When the reaction O-H* + O-W(NtBu)2(NMe2)* → (O)2W(NtBu)2* + HNMe2 (later ligand exchange; following O-H* + W(NtBu)2(NMe2)2 → O-W(NtBu)2(NMe2)* + HNMe2; the grafted W is bonded to one O and two OH of the surface) on (0001) surface of α-Al2O3, hydroxylated with 15.3 bridging OH per nm² (periodic cell with a 1.37 nm² cross section) is calculated with r2SCAN+rVV10, the saddle-point distance R(H···N) of the bond formed in the reaction is 1.34 Å, the TS bond length of the scissile O-H bond is 1.18 Å, the TS bond length of the scissile W-N bond is 2.16 Å and the lower limit for the imaginary reaction-coordinate frequency of the activated complex is 706 1/cm.